Simulation summary

We ran r2SCAN, of the electrons alone, at long wavelengths on K3GaF6 (Fm-3m) and found that its refr. index is 1.400 and its linear birefringence is 0.000.
We ran r2SCAN, of the electrons alone, at long wavelengths on NaLiCdSe2 (P3m1) and found that its refr. index is 2.250 and its linear birefringence is 0.049.